- rutile tin dioxide, S atom occupying an O lattice site (SO), charge state q = 0: r²SCAN S displacement from the ideal lattice site 0.43 Å